Calculations on a vacancy of Ge next to interstitial F in diamond-cubic Ge (space group Fd-3m) (at the measured lattice, charge 0, spin 1/2, about Cs symmetry, nucleus: Ge with 4 Ge at 2.45 Å, 6.15 Å from the atom with the most spin) with HSE06 (remark: sensitive to the k-mesh; the isotropic part lacks core polarization) yield an a$_{iso}$(⁷³Ge) of -9.68 MHz and a b(⁷³Ge) (hyperfine tensor with A∥ = a + 2b) of -1.28 MHz. With r2SCAN, we obtain for Os$_{C}$ in Ta$_2$C (space group P-3m1) (rich limits set by the pure elements or spontaneous vacancies, ignoring other compounds) (remark: not checked against measurements) an Os impurity formation energy in the Ta-rich limit, referenced to bulk Os of 5.63 eV and an Os impurity formation energy in the C-rich limit, referenced to bulk Os of 7.82 eV. Calculations on an O vacancy near the interface of SiO$_2$ on the polar faces of GaN (1.2 Å into the amorphous SiO2 from interface 1, the Ga face, (0001), of GaN against SiO2, total charge 0, reaction: the O vacancy + H2 → 2 H on its cations) with r2SCAN (remark: one path at one site in one model; more than one step, with one saddle converged; not checked against measurements) yield a forward activation energy of 1.60 eV and an energy of the transition state relative to the final state of 2.48 eV. With rev-vdW-DF2, we obtain for an ordered monolayer of the carboxylic acid C19H38O2 (R-COOH → RCOO* + H*, R = octadecyl, H* on a surface anion) on clean rutile SnO$_2$(110) (remark: this kind of calculation missed its lab check; sensitive to the slab's thickness; at one density or more, not every molecule is bonded to the surface; at one density or more, protons moved, so the layer isn't quite the equation's product) a surface coverage that minimizes the energy per molecule (out of 2.33, 3.11 and 4.66) of 2.33 molecules/nm². With harmonic transition-state theory on r2SCAN+rVV10//rev-vdW-DF2, we obtain for CH$_3$OH(ads) → CH$_2$OH(ads) + H(ads) on acetylacetonate-covered Ru(0001) (2.5 ligands/nm²) (1.59 nm² cell, acac: acetylacetonate) (remark: the same calculation in rev-vdW-DF2 missed its lab check on clean surfaces' barriers; the barrier may be too high, as the path starts above the reactants' lowest state) a lg(k$_{fwd}$/s⁻¹) at 200 °C of -0.1, a lg(k$_{fwd}$/s⁻¹) at 300 °C of 2.0, a lg(k$_{fwd}$/s⁻¹) at 400 °C of 3.5, a lg(k$_{rev}$/s⁻¹) at 300 °C, site-normalised, unit coverages of 1.6 and a log10 of the reactive sticking coefficient at 300 °C, neglecting site blocking by the layer of -6.7. Calculations on polar Pca2₁ Hf$_{0.5}$Zr$_{0.5}$O$_2$ containing Ca on 6.25% of cation sites together with compensating O-site vacancies on 3.12% of O sites ((111) film at -2% biaxial strain, one quasi-random Hf15Zr15Ca2O62 cell, uniform polarization reversal with oxygen crossing the cation planes, through Pbcm) with PBEsol (remark: not checked against measurements) yield a transition-state energy for polarization switching, relative to the initial polar state of 129.3 meV per formula unit, a total energy change on polarization reversal with the dopant configuration frozen of 2.8 meV per formula unit and a ferroelectric polarization P$_s$ along c, half of the total reversal 2P_s of 63.6 μC/cm2. Calculations on Pb$_{Cd}$ in Mg$_3$CdTe$_4$ (space group P-43m) (an ordered alloy) with HSE06 (remark: spin-orbit coupling matters here, and is left out; the host's gap may be too narrow) yield a (0/1+) charge transition level above the VBM of 0.78 eV and a donor ionization energy (0/1+) of 1.98 eV. With harmonic transition-state theory on rev-vdW-DF2, we obtain for the reaction Mo((CH$_3$)$_3$CN)2(N(CH$_3$)$_2$)2* → Mo((CH$_3$)$_3$CN)2(N(CH$_3$)$_2$)* + N(CH$_3$)$_2$* on Mo(321) precovered with 9.0 NH per nm² (1.67 nm² cell) (remark: this method missed its lab check on clean surfaces' barriers; the layer rearranges into a higher form than its reference, and a lower one may exist; it may split as it lands; the search may have missed a lower arrangement of the layer; may be too fast, as any rise to the separated fragments isn't counted) a lg(k$_{fwd}$/s⁻¹) at 200 °C of 9.8, a lg(k$_{fwd}$/s⁻¹) at 300 °C of 10.4 and a lg(k$_{fwd}$/s⁻¹) at 400 °C of 10.8. Calculations on an O atom (bonded to 2 In and 1 Ga at 1.84 to 2.13 Å) in amorphous indium gallium oxide with an atomic In:Ga ratio of 2:1 (defect-free, quenched sample 8) with LAK on r2SCAN geometries (remark: such values missed their lab check; a learned potential made the glass) yield a NQCC C_Q for ¹⁷O of 5.76 MHz. Calculations on a substitutional H on an O site in amorphous indium tungsten oxide (In/W = 14/1) (10 sampled sites that can trap electrons, Fermi level at the conduction band minimum) with HSE06 (remark: a learned potential made the glass; not checked against measurements; single trapped electrons weren't searched, and may be lower in hybrids) yield a fraction of sites with stable charge state +1 of 100 %. With RPBE on r2SCAN geometries, we obtain for W on Al's site in Ni2Al3 (space group P-3m1) (the lowest of the inequivalent sites, rich limits set by the pure elements or spontaneous vacancies, ignoring other compounds) (remark: not checked against measurements) a W impurity formation energy in the Ni-rich limit, referenced to bulk W of 1.41 eV and a W impurity formation energy in the Al-rich limit, referenced to bulk W of 2.41 eV. Calculations on the reactant complex of the gas-phase abstraction Ru(cod)(CO)3 + H → Ru(cyclo[CH2CH2CHCHCH2CHCHCH])(CO)3 + H2 (doublet; cod: 1,5-cyclooctadiene) with PBE0-D3(BJ)//ωB97X-D3(BJ) (remark: not checked against measurements) yield a ΔH(298 K) relative to separated reactants of -102.8 kJ mol⁻¹. With rev-vdW-DF2, we obtain for the reaction AlH(CH3)2* → AlH(CH3)* + CH3* on Al/Ni-terminated NiAl(110) precovered with 2.4 dmap per nm² (1.64 nm² cell, dmap: 1-dimethylamino-2-propoxide) (remark: this method missed its lab check on clean surfaces' barriers; the layer has a lower arrangement that the search missed; it binds differently on the clean surface; the clean surface's cell may differ in width) a transition-state destabilisation relative to the clean surface, both energies referenced to the gas (positive = less stable) of 0.49 eV. With HSE06-D3(BJ)//r2SCAN+rVV10, we obtain for the etch step *AlF + *O + HCl(g) → *AlF-Cl + *O-H (HCl splitting its H-Cl bond) on fluorinated α-Al2O3(1-102), with 8.2 terminal F and 8.2 bridging F per nm² (at a site with one Al that starts bonded to O at 1.83, O at 1.85, O at 1.88, O at 1.94, O at 2.00 and F at 1.93 Å, 1.22 nm² cell) (remark: the surface is metastable, as it has a lower form) a calculated electronic gap of the starting thin slab model, counting surface states of 7.52 eV, a highest occupied level of the slab relative to the vacuum level before reaction of -12.47 eV and a slab LUMO energy vs. vacuum before the reaction step of -4.95 eV. With TASK on r2SCAN geometries, we obtain for ZnSe (F-43m) with Li on 6.25% of the Zn sites (1.4×10²¹ cm⁻³) (periodic array of neutral dopants, at the undoped r2SCAN lattice, no spin-orbit coupling) (remark: the same calculation in HSE06 missed its lab check) a calculated doping-induced band gap change between the host-like band edges of 0.150 eV. Calculations on TS2 (Si–Ge hydrolysis by H2O, SiGe model cluster SiF$_3$-Ge(GeH$_3$)$_3$, aqueous phase) (3 further explicit waters, in pure water, associative path; at this point: Si-Ge breaks) with B3LYP-D4/C-PCM yield a distance between the central Si and the leaving Ge of 3.176 Å and a magnitude of the imaginary wavenumber of 76 cm⁻¹. Calculations on the Zr$_{Hf}$–Ta$_{Hf}$ center in polar orthorhombic HfO$_2$ (space group Pca2$_1$) (charge -1, spin 1, about C1 symmetry) with PBEsol on HSE06 geometries (remark: the electron may be partly the host's own) yield a total spin-up minus spin-down population of the Hf atoms of 0.25 electrons, a total spin-up minus spin-down population of the O atoms of 0.56 electrons, a total spin-up minus spin-down population of the Ta atoms of 1.09 electrons and a total spin-up minus spin-down population of the Zr atoms of 0.10 electrons. With rev-vdW-DF2, we obtain for Pt_2 on β-Si$_3$N$_4$(10-10) (4.5 NH$_2$ nm⁻² and 4.5 NH nm⁻²) (unreacted with the surface) (remark: the same calculation in r2SCAN+rVV10 missed its lab check; may include a change of the surface itself; an atom lies within the surface; a lower flat form between the capping groups may have been missed) a ΔE(upright or heaped − flat-lying) of 0.10 eV. With HSE06 on r2SCAN geometries, we obtain for an O atom (bonded to 2 In and 1 Ga; 3.36 Å from the defect) at an O vacancy with one H 4.2 Å away (charge -1; as H on metal; the missing O was bonded to 4 Zn; the metals nearest to the vacant site are Zn at 1.5 Å, Zn at 1.7 Å, In at 2.1 Å, Zn at 2.7 Å and Zn at 3.3 Å) in amorphous indium gallium zinc oxide with an atomic ratio of In:Ga:Zn = 1:1:4 (remark: such values missed their lab check; a learned potential made the glass; it may ionize in a larger cell; metals trap two of the electrons, and in HSE06 such forms are almost never as stable as charge +1) a NQCC C_Q for ¹⁷O of 4.98 MHz. Calculations on an N atom (in C4H13HfN2O; bonded to 2 C and Hf; accepting an H bond from O; one of 2 alike) of the adsorbed product of the step O-Hf(NMe2)3* + H2O → O-Hf(NMe2)2(OH)* + HNMe2 (earlier: Hf(NMe2)4 binds at O-H and loses NMe2 as HNMe2) on hydroxyl-terminated hexagonal La$_2$O$_3$(0001) with a surface OH density of 10.0 nm⁻² (coverage 0.83 per nm²) with PBEsol ΔSCF on r2SCAN+rVV10 geometries (remark: its lab check passed, but had no case like this; one of several forms of this termination; the surface is metastable, as it has a lower form; the product may have lower forms; a little less sure, as it converged slowly) yield a BE(N 1s) relative to E$_{vac}$ of the surface prior to adsorption (single-line experimental calibration) of 401.07 eV. Calculations on O on C's site next to a vacancy of C in 4H-SiC (space group P63mc) (on the hexagonal site of C and the quasi-cubic site of C, net spin 1 μB at charge +1 and 0 μB at charge 0) with r2SCAN (remark: such energies were too low in their lab check) yield a vertical photoluminescence energy for electron capture at charge +1 of 0.78 eV, an optical ionization energy (vertical) for electron detrapping from charge 0 of 1.74 eV, a vertical emission energy for radiative hole capture at charge state 0 of 0.87 eV and an E$_{abs}$ for hole photoemission to the valence band from q = +1 (vertical) of 1.83 eV. With r2SCAN+rVV10, we obtain for the reaction Sn-O + NH3 → Sn-NH2 + H-O of one molecule with one Sn-O bond in amorphous ZnSnO3 (at one 2.03 Å bond picked as typical, with the attacked Sn bonded to 6 O, and the leaving O to 1 Zn and 2 Sn at angles of 106° and 128° to the bond, in the product) (remark: a learned potential made the glass; other bonds change too) an atoms-in-molecules (AIM) charge on the Sn undergoing attack of 2.49 e, a Bader charge on the leaving O atom of -1.33 e, a partial charge (Bader) on the molecule's N of -1.38 e and a Bader charge of the transferred hydrogen of 0.64 e. With RPBE ΔSCF on r2SCAN+rVV10 geometries, we obtain for a C atom (in C11H10Co2O5; bonded to H, C and Co, and to Pt of the surface) of the adsorbed product of the step CCTBA → CO* + C11H10Co2O5* (CCTBA dissociates at its Co-C bond) on bare Pt(111) (coverage 0.94 per nm²) (remark: not checked against measurements; the program warned about the relaxation's electronic state; the product may have lower forms) a core-level C 1s binding-energy shift (relative to C bonded to H, C and 2 Co in gaseous CCTBA, after adding the adsorbate-free surface's work function) of -1.01 eV. With TASK on r2SCAN geometries, we obtain for AlSb (F-43m) with Zn replacing 1.56% of the Al atoms (2.7×10²⁰ cm⁻³) (periodic array of neutral dopants, at the undoped r2SCAN+rVV10 lattice, no spin-orbit coupling) (remark: not checked against measurements) a free-hole count per dopant of 1. With harmonic transition-state theory on optB88-vdW//rev-vdW-DF2, we obtain for TaBr* → Ta* + Br* on TaSi$_2$(10-12), Si termination, Cl precoverage 3.9 nm⁻² (1.53 nm² cell) (remark: the same calculation in rev-vdW-DF2 missed its lab check on clean surfaces' barriers; an adsorbed state may be short-lived; only an estimate, as no saddle converged) a lg(k$_{rev}$/s⁻¹) at 300 °C, site-normalised, unit coverages of 7.5. Calculations on the first intermediate in the aqueous cleavage of the Si-O bond of SiF3-OSi(NH2)3 (a cluster model of silicon oxynitride) by H3PO4 (3 further explicit waters, etchant at 1 mol/L, associative path; at this point: adduct) with B3LYP-D4/C-PCM yield a distance between the central Si and the leaving O of 1.649 Å. With r2SCAN, we obtain for F_i at the core of the vacancy-type Frank partial dislocation in Si (space group Fd-3m) (Burgers vector 1/3⟨111⟩, line along ⟨110⟩, fault plane (111), core structure: 5/7 ring, with every atom fourfold, one defect per 15.4 Å of line) a d$_{NN}$(F), bulk, q = +1 of 1.75 Å and a Löwdin partial charge of F in the bulk for the +1 charge state of -0.41 e. With PBEsol on HSE06 geometries, we obtain for Au on Al's site in wurtzite AlN (space group P63mc) (charge -1, spin 1/2, about C3v symmetry) a total spin-up minus spin-down population of the Al atoms of 0.04 electrons, a total spin-up minus spin-down population of the Au atoms of 0.35 electrons and a total spin-up minus spin-down population of the N atoms of 0.60 electrons. Calculations on the gas-phase dissociative electron attachment e⁻ + GaF3(SMe2) → GaF2(SMe2)⁻ (as loosely held pieces) + F with CCSD(T)//ωB97X-D3(BJ) (remark: not checked against measurements) yield a thermochemical threshold E$_{th}$(0 K) of 3.22 eV. With RPBE on r2SCAN geometries, we obtain for Nb$_{i}$ in Ni$_2$Si (space group Pnma) (remark: not checked against measurements; the whole cell distorts, so it may depend on the cell's size; it pushes an atom of Ni off its site) a solution energy of Nb relative to bulk Nb of 3.18 eV. With RPBE//r2SCAN+rVV10, we obtain for the reaction O-La(C5H5)2* + H2O → O-La(C5H5)(OH)* + CpH (co-reactant's ligand exchange; following O-H* + LaCp3 → O-La(C5H5)2* + CpH; the grafted La is bonded to two O and two OH of the surface) on α-cristobalite SiO$_2$(101) surface with 4.9 single silanol groups/nm² (1.63 nm² cell) (remark: not checked against measurements) an energy change on reactant adsorption (adsorbed minus separated) of -0.38 eV, a net energy change from isolated reactants to isolated products of -0.24 eV, a reaction energy ΔE$_r$ before product desorption, referenced to the separated reactants of 0.00 eV and a desorption energy of the gas-phase product of -0.24 eV. With PBEsol (partly with r2SCAN force constants) + T-matrix and Boltzmann transport, we obtain for La$_{Ga}$ in GaN (charge +1, 1 unpaired electron, no free-carrier scattering, 1e20 defects/cm³, averaged over directions) (remark: the same calculation in r2SCAN missed its lab check on dopants that give free carriers; the defect's scattering is probably a little low; leaves out scattering by the defect's spin or reorientation; rough, as its electronic state depends on the k-points; sensitive to a small gap between the defect's levels) a κ$_{lat}$ at 300 K with the defect modeled as a pure force-constant perturbation of 78.5 W m-1 K-1.